Computed values

With GGA-PBEsol, we obtain for polar Pca2₁ Hf0.5Zr0.5O2 with cation-site fractions of 6.25% Sc and 3.12% W (zero external stress, single Zr15Hf14Sc2WO64 SQS cell, concerted ferroelectric switching via tetragonal geometry) (remark: the same calculation in r2SCAN+rVV10 missed its lab check; real films switch at far lower fields) a homogeneous-switching coercive field from the path's steepest slope, forward of 15.0 MV/cm and an intrinsic coercive field from the maximum slope of the switching path, backward of 11.5 MV/cm.
Calculations on a Zn atom (neighbours O at 1.91, 1.97, 1.98 and 2.02 Å; nearest metal Zn at 2.98 Å; 3.57 Å from the defect) at an O vacancy holding one H (charge 0; as H on metal; the missing O was bonded to 2 Ga and 2 Zn; nearest metals Zn at 1.7 Å, Zn at 2.0 Å, Ga at 2.2 Å, Ga at 2.4 Å and Zn at 3.4 Å) in InGaZnO4 in the amorphous phase with HSE06 on r2SCAN geometries (remark: a learned potential made the glass; this form is never the stable one in HSE06) yield a local s spin magnetization inside the PAW sphere of 0.003 electrons, a p spin population ρ_p inside the atom's PAW sphere of 0.004 electrons and an on-site d spin population (PAW sphere) of 0.002 electrons.
With PBE0-D3(BJ)/SMD//B3LYP-D4, we obtain for Ge-Si bond oxidation by H2O2 + NH3 in water (SiGe, cluster model Ge(SiH3)(OH)2-SiH3) (3 extra explicit water molecules, etchant 1 M with components pre-complexed, non-lowest alternative, multi-step oxidation) (remark: this method missed its lab check; ωB97M-V's barriers for Ge and SiGe are far above those from measured etch rates) an overall free-energy barrier ΔG‡ (25 °C, largest climb from the reactants or any earlier minimum) of 49.3 kJ/mol.
Calculations on an O atom (bonded to 3 In and 1 Ga; 2.73 Å from the defect) at an O vacancy with one H 2.0 Å away (charge -1; as H on metal; the missing O was bonded to 3 In; the metals nearest to the vacant site are In at 1.7 Å, In at 1.7 Å, In at 2.2 Å, Ga at 3.6 Å and Ga at 3.6 Å) in amorphous In-Ga-Zn oxide (In:Ga:Zn = 3:1:2) with HSE06 on r2SCAN geometries (remark: such values missed their lab check; a learned potential made the glass; metals trap two of the electrons, and in HSE06 such forms are almost never as stable as charge +1) yield a C_Q (e²qQ/h) of ¹⁷O of -3.06 MHz.